DFT results

Crystal  Symmetry  Functional  Result
C28H24O4  P-1  r²SCAN+rVV10  density-of-states mass of conduction electrons 5.9 m_0; CB effective density of states at 300 K 3.6e+20 per cm³; E_CB2 − E_CB1 0.28 eV; m_h* 15 m_0; DOS effective mass m*_DOS (holes) 9.3 m_0; hole effective density of states (Nv) at 300 K 7.2e+20 per cm³
orthorhombic BaCd₂As₂S₆  Cmce  r²SCAN+rVV10  density-of-states mass of conduction electrons 0.42 m_0; CB effective density of states at 300 K 6.7e+18 per cm³; E_CB2 − E_CB1 0.16 eV; m_h* 1.3 m_0; DOS effective mass m*_DOS (holes) 2.0 m_0; hole effective density of states (Nv) at 300 K 7e+19 per cm³
triclinic C₁₀H₂₂I₂N₁₀NiS₂  P1̄  r²SCAN+rVV10  density-of-states mass of conduction electrons 11 m_0; CB effective density of states at 300 K 9.8e+20 per cm³; CB1–CB2 separation within the CBM spin channel 0.07 eV; spin splitting between the conduction band edges 0.56 eV; m_h* 29 m_0; DOS effective mass m*_DOS (holes) 8.5 m_0
monoclinic AgVF₆  C2/m  DFT (r2SCAN)  density-of-states mass of conduction electrons 9.0 m_0; CB effective density of states at 300 K 6.8e+20 per cm³; E_CB2 − E_CB1 0.00 eV; m_h* 2.2 m_0; DOS effective mass m*_DOS (holes) 4.4 m_0; hole effective density of states (Nv) at 300 K 2.3e+20 per cm³
Tl2GeBr2F2  I4/mmm  DFT (r2SCAN)  density-of-states mass of conduction electrons 2.1 m_0; CB effective density of states at 300 K 7.6e+19 per cm³; E_CB2 − E_CB1 0.70 eV; m_h* 0.67 m_0; DOS effective mass m*_DOS (holes) 1.5 m_0; hole effective density of states (Nv) at 300 K 4.4e+19 per cm³
K3NaPa2Te6  C2/m  r²SCAN+rVV10  density-of-states mass of conduction electrons 14 m_0; CB effective density of states at 300 K 1.3e+21 per cm³; CB1–CB2 separation within the CBM spin channel 0.00 eV; DOS effective mass m*_DOS (holes) 29 m_0; hole effective density of states (Nv) at 300 K 3.9e+21 per cm³; E(VB) − E(VB−1) in the spin channel of the valence-band maximum 1.17 eV
BaPuBr6  R-3  r²SCAN+rVV10  density-of-states mass of conduction electrons 6.0 m_0; CB effective density of states at 300 K 3.7e+20 per cm³; CB1–CB2 separation within the CBM spin channel 0.23 eV; spin splitting between the conduction band edges 1.17 eV; m_h* 4.7 m_0; DOS effective mass m*_DOS (holes) 4.3 m_0
PbLuF5  C2/c  DFT (r2SCAN)  density-of-states mass of conduction electrons 1.2 m_0; CB effective density of states at 300 K 3.4e+19 per cm³; E_CB2 − E_CB1 0.16 eV; m_h* 4.5 m_0; DOS effective mass m*_DOS (holes) 6.3 m_0; hole effective density of states (Nv) at 300 K 4e+20 per cm³
monoclinic Mg₄MnO₅  C2/m  r²SCAN+U  density-of-states mass of conduction electrons 0.36 m_0; CB effective density of states at 300 K 5.5e+18 per cm³; CB1–CB2 separation within the CBM spin channel 1.17 eV; m_h* 3.8 m_0; DOS effective mass m*_DOS (holes) 5.1 m_0; hole effective density of states (Nv) at 300 K 2.9e+20 per cm³
triclinic C₁₂H₃₂CuF₂N₄O₄  P1̄  r²SCAN+rVV10  density-of-states mass of conduction electrons 13 m_0; CB effective density of states at 300 K 1.1e+21 per cm³; CB1–CB2 separation within the CBM spin channel 2.50 eV; spin splitting between the conduction band edges 2.49 eV; m_h* 36 m_0; DOS effective mass m*_DOS (holes) 9.7 m_0
monoclinic Ba₃ZrV₂O₉  C2  r²SCAN+U  density-of-states mass of conduction electrons 3.3 m_0; CB effective density of states at 300 K 1.5e+20 per cm³; CB1–CB2 separation within the CBM spin channel 0.04 eV; m_h* 5.9 m_0; DOS effective mass m*_DOS (holes) 7.7 m_0; hole effective density of states (Nv) at 300 K 5.3e+20 per cm³
cubic K₆BaBr₈  Fm3̄m  r²SCAN+rVV10  density-of-states mass of conduction electrons 0.39 m_0; CB effective density of states at 300 K 6.1e+18 per cm³; E_CB2 − E_CB1 0.58 eV; m_h* 6.7 m_0; DOS effective mass m*_DOS (holes) 11 m_0; hole effective density of states (Nv) at 300 K 9.2e+20 per cm³
triclinic TlSr₂OsO₆  P1  DFT (r2SCAN)  density-of-states mass of conduction electrons 4.2 m_0; CB effective density of states at 300 K 2.1e+20 per cm³; CB1–CB2 separation within the CBM spin channel 0.04 eV; spin splitting between the conduction band edges 0.08 eV; m_h* 4.4 m_0; DOS effective mass m*_DOS (holes) 4.1 m_0
trigonal CsCaUCl₆  P3̄1c  r²SCAN+U  density-of-states mass of conduction electrons 9.6 m_0; CB effective density of states at 300 K 7.5e+20 per cm³; CB1–CB2 separation within the CBM spin channel 0.00 eV; spin splitting between the conduction band edges 0.50 eV; DOS effective mass m*_DOS (holes) 34 m_0; hole effective density of states (Nv) at 300 K 4.9e+21 per cm³
orthorhombic BaGdCuTe₃  Cmcm  r²SCAN+rVV10  density-of-states mass of conduction electrons 0.65 m_0; CB effective density of states at 300 K 1.3e+19 per cm³; CB1–CB2 separation within the CBM spin channel 0.45 eV; m_h* 0.52 m_0; DOS effective mass m*_DOS (holes) 0.59 m_0; hole effective density of states (Nv) at 300 K 1.1e+19 per cm³
K3GdF6  P21/c  DFT (r2SCAN)  density-of-states mass of conduction electrons 31 m_0; CB effective density of states at 300 K 4.3e+21 per cm³; CB1–CB2 separation within the CBM spin channel 0.00 eV; spin splitting between the conduction band edges 0.13 eV; DOS effective mass m*_DOS (holes) 21 m_0; hole effective density of states (Nv) at 300 K 2.4e+21 per cm³
triclinic C₁₈H₁₃Br  P1̄  r²SCAN+rVV10  density-of-states mass of conduction electrons 4.3 m_0; CB effective density of states at 300 K 2.2e+20 per cm³; E_CB2 − E_CB1 0.09 eV; m_h* 3.9 m_0; DOS effective mass m*_DOS (holes) 4.2 m_0; hole effective density of states (Nv) at 300 K 2.1e+20 per cm³
CsTlTiSe3  C2/m  r²SCAN+rVV10  density-of-states mass of conduction electrons 7.9 m_0; CB effective density of states at 300 K 5.6e+20 per cm³; E_CB2 − E_CB1 0.60 eV; m_h* 2.8 m_0; DOS effective mass m*_DOS (holes) 7.8 m_0; hole effective density of states (Nv) at 300 K 5.5e+20 per cm³
RbPbGaF6  P312  DFT (r2SCAN)  density-of-states mass of conduction electrons 1.2 m_0; CB effective density of states at 300 K 3.2e+19 per cm³; E_CB2 − E_CB1 2.28 eV; m_h* 7.2 m_0; DOS effective mass m*_DOS (holes) 14 m_0; hole effective density of states (Nv) at 300 K 1.2e+21 per cm³
triclinic CH₆N₆O₅  P1̄  r²SCAN+rVV10  density-of-states mass of conduction electrons 18 m_0; CB effective density of states at 300 K 1.9e+21 per cm³; E_CB2 − E_CB1 0.15 eV; m_h* 13 m_0; DOS effective mass m*_DOS (holes) 13 m_0; hole effective density of states (Nv) at 300 K 1.2e+21 per cm³
rhombohedral Mn₂ZrSnO₆  R3  r²SCAN+U  density-of-states mass of conduction electrons 0.25 m_0; CB effective density of states at 300 K 3.2e+18 per cm³; CB1–CB2 separation within the CBM spin channel 1.33 eV; spin splitting between the conduction band edges 0.21 eV; m_h* 7.1 m_0; DOS effective mass m*_DOS (holes) 8.2 m_0
C15H15NO4S  P-1  r²SCAN+rVV10  density-of-states mass of conduction electrons 6.8 m_0; CB effective density of states at 300 K 4.5e+20 per cm³; E_CB2 − E_CB1 0.13 eV; m_h* 33 m_0; DOS effective mass m*_DOS (holes) 12 m_0; hole effective density of states (Nv) at 300 K 1.1e+21 per cm³
orthorhombic K₂HgBr₄  Pbam  r²SCAN+rVV10  density-of-states mass of conduction electrons 0.50 m_0; CB effective density of states at 300 K 8.9e+18 per cm³; E_CB2 − E_CB1 0.67 eV; m_h* 1.6 m_0; DOS effective mass m*_DOS (holes) 1.7 m_0; hole effective density of states (Nv) at 300 K 5.7e+19 per cm³
monoclinic C₃H₈CaNO₇P  P2₁  r²SCAN+rVV10  density-of-states mass of conduction electrons 3.6 m_0; CB effective density of states at 300 K 1.7e+20 per cm³; E_CB2 − E_CB1 0.00 eV; m_h* 9.7 m_0; DOS effective mass m*_DOS (holes) 13 m_0; hole effective density of states (Nv) at 300 K 1.1e+21 per cm³
HfP2Se6  Fdd2  r²SCAN+rVV10  density-of-states mass of conduction electrons 1.6 m_0; CB effective density of states at 300 K 5.2e+19 per cm³; E_CB2 − E_CB1 0.15 eV; m_h* 1.9 m_0; DOS effective mass m*_DOS (holes) 4.4 m_0; hole effective density of states (Nv) at 300 K 2.3e+20 per cm³
triclinic SrAg₂PuCl₈  P1̄  r²SCAN+rVV10  density-of-states mass of conduction electrons 18 m_0; CB effective density of states at 300 K 2e+21 per cm³; CB1–CB2 separation within the CBM spin channel 0.10 eV; m_h* 3.9 m_0; DOS effective mass m*_DOS (holes) 8.0 m_0; hole effective density of states (Nv) at 300 K 5.7e+20 per cm³
monoclinic C₁₂H₁₄CaN₄O₈  C2/c  r²SCAN+rVV10  density-of-states mass of conduction electrons 12 m_0; CB effective density of states at 300 K 1.1e+21 per cm³; E_CB2 − E_CB1 0.00 eV; m_h* 3.2 m_0; DOS effective mass m*_DOS (holes) 5.6 m_0; hole effective density of states (Nv) at 300 K 3.4e+20 per cm³
monoclinic K₂W₂O₇  P2₁/c  DFT (r2SCAN)  density-of-states mass of conduction electrons 4.2 m_0; CB effective density of states at 300 K 2.2e+20 per cm³; E_CB2 − E_CB1 0.00 eV; m_h* 2.8 m_0; DOS effective mass m*_DOS (holes) 10 m_0; hole effective density of states (Nv) at 300 K 8.3e+20 per cm³
monoclinic CsK₃Bi₂O₅  Cm  DFT (r2SCAN)  density-of-states mass of conduction electrons 3.5 m_0; CB effective density of states at 300 K 1.6e+20 per cm³; E_CB2 − E_CB1 0.25 eV; m_h* 3.7 m_0; DOS effective mass m*_DOS (holes) 3.9 m_0; hole effective density of states (Nv) at 300 K 1.9e+20 per cm³
triclinic C₄H₅N₃I₂  P1̄  r²SCAN+rVV10  density-of-states mass of conduction electrons 2.7 m_0; CB effective density of states at 300 K 1.1e+20 per cm³; E_CB2 − E_CB1 0.00 eV; m_h* 3.9 m_0; DOS effective mass m*_DOS (holes) 6.2 m_0; hole effective density of states (Nv) at 300 K 3.9e+20 per cm³
monoclinic MgGa₂GeO₆  C2/c  DFT (r2SCAN)  density-of-states mass of conduction electrons 0.35 m_0; CB effective density of states at 300 K 5.2e+18 per cm³; E_CB2 − E_CB1 2.48 eV; m_h* 9.0 m_0; DOS effective mass m*_DOS (holes) 11 m_0; hole effective density of states (Nv) at 300 K 9e+20 per cm³
KHgF6  P-1  DFT (r2SCAN)  density-of-states mass of conduction electrons 25 m_0; CB effective density of states at 300 K 3.2e+21 per cm³; CB1–CB2 separation within the CBM spin channel 0.11 eV; m_h* 4.2 m_0; DOS effective mass m*_DOS (holes) 8.3 m_0; hole effective density of states (Nv) at 300 K 6.1e+20 per cm³